Simulation summary

formula, space group, case, theory, remark, result
orthorhombic YSi, #63, Vac_Y, DFT (r2SCAN), this method missed its lab check on diffusion in compounds, "Em (∥ a) 2.16 eV; Ea for diffusion ∥ a, including the formation energy, stoichiometric material at 300 °C 4.24 eV; migration energy Em (∥ c) 2.16 eV; Q∥c (formation plus migration), stoichiometric crystal at 300 °C 4.24 eV"
Si vacancy on Si-terminated W5Si3-type W5Si3(100), -, "unreconstructed surface, lowest-energy termination", DFT (PBEsol), the same calculation in r2SCAN missed its lab check on pure metals' adatoms, "diffusion barrier Em along [001] 1.63 eV; total activation energy of diffusion (E_form + E_mig) in the [001] direction, stoichiometric crystal at 300 °C 2.19 eV; hopping barrier along [001] measured from the deepest metastable state on the hop path 0.82 eV; migration energy Em for motion across [001] 2.24 eV; effective diffusion barrier across [001], formation energy plus migration barrier, stoichiometric crystal at 300 °C 2.80 eV"
Nb, Im-3m, "Ru migration by the vacancy mechanism, on Nb's site, paired with a vacancy of Nb", PBEsol on r2SCAN geometries, not checked against measurements, "migration energy for three-dimensional diffusion 1.74 eV; peak energy of the highest impurity–vacancy exchange step, measured from the most strongly bound impurity–vacancy pair 1.74 eV; vacancy–solute binding energy, positive for attraction 0.21 eV"
tetragonal MoSi2, #139, "titanium diffusing by the vacancy mechanism, substitutional on the Mo site, paired with V_Mo", PBEsol on r2SCAN geometries, not checked against measurements; a structure wasn't relaxed in its final electronic state; an upper bound; activation energies built on it missed their lab check, "migration barrier within the (001) plane 6.05 eV; upper limit on the migration energy for diffusion in all three dimensions 8.87 eV; peak energy of the highest impurity–vacancy exchange step, measured from the most strongly bound impurity–vacancy pair 4.50 eV"
hexagonal TaB2, #191, "cobalt diffusing by the vacancy mechanism, substitutional on the Ta site, paired with V_Ta", HSE06 on r2SCAN geometries, not checked against measurements; an upper bound; a hybrid on so coarse a k-mesh is unreliable in a metal; activation energies built on it missed their lab check, migration barrier within the (001) plane 4.80 eV
hexagonal TaN, #187, "aluminum diffusing by the vacancy mechanism, substitutional on the N site, paired with V_N", RPBE on r2SCAN geometries, not checked against measurements; an upper bound; activation energies built on it missed their lab check, "migration barrier within the (001) plane 3.68 eV; upper limit on the migration energy for diffusion in all three dimensions 5.19 eV; peak energy of the highest impurity–vacancy exchange step, measured from the most strongly bound impurity–vacancy pair 1.21 eV"
diffusion of the Co vacancy along the coincidence interface of B20 CoSi(001) with Ta-terminated WC-type TaN(0001), -, "matched at 8:21 surface cells, rotated by 0°, TaN strained by -0.5% and -1.5%", RPBE, the same calculation in r2SCAN missed its lab check; an idealized interface; not relaxed in its magnetic state; the interface was relaxed in a higher electronic state, diffusion barrier along [100] 2.61 eV; diffusion barrier along [010] 2.67 eV
CaF2-type NiSi2, -, "germanium–vacancy pair moving on the silicon sublattice, path: the lowest for long-range travel", RPBE, not checked against measurements, "barrier height for migration 1.25 eV; migration volume (positive if pressure raises the barrier) 2.5 Å³; dE_m/dε for in-plane biaxial strain, (001) plane (ε > 0 in tension, min. over orientations) -39 meV/%; dE_m/dε for in-plane biaxial strain, (001) plane (ε > 0 in tension, max. over orientations) 13 meV/%; minimum strain derivative of the migration barrier over orientations, uniaxial stress along [100] (tensile strain positive) -19 meV/%; (∂Em/∂ε)_max over orientations, uniaxial stress along [100], tension positive 12 meV/%"
atomic Si adsorbed on the Hf/Si-terminated (001) facet of HfSi (structure type FeB), -, "unreconstructed surface, lowest-energy termination", DFT (r2SCAN), this method missed its lab check on pure metals' adatoms; this ideal face wouldn't be stable in equilibrium, diffusion barrier Em along [010] 1.38 eV
β-Ga2O3, #12, "beryllium–vacancy pair moving on the gallium sublattice, path: the lowest for long-range travel along one line, charge -4", hybrid DFT (HSE06), the pair may not be bound; not checked against measurements, barrier height for migration 1.70 eV
the Nb adatom on Al-terminated D022 Al3Nb(001), -, "ideal cut, lowest-energy termination", DFT (PBEsol), the same calculation in r2SCAN missed its lab check on pure metals' adatoms; its lowest form is Nb on Al's site plus Al adatom; this ideal face wouldn't be stable in equilibrium, "barrier height for migration 2.58 eV; activation energy Q for diffusion, formation plus migration, at exact stoichiometry and 300 °C 3.81 eV; saddle-point energy relative to the unreconstructed defect 1.02 eV"
single Ni vacancy at the mixed Al/Ni-terminated NiAl(110) surface (CsCl type), -, non-reconstructed surface, RPBE, the same calculation in r2SCAN missed its lab check on pure metals' adatoms, "diffusion barrier Em along [001] 1.84 eV; total activation energy of diffusion (E_form + E_mig) in the [001] direction, stoichiometric crystal at 300 °C 2.56 eV; migration energy Em for motion across [001] 1.61 eV; effective diffusion barrier across [001], formation energy plus migration barrier, stoichiometric crystal at 300 °C 2.32 eV"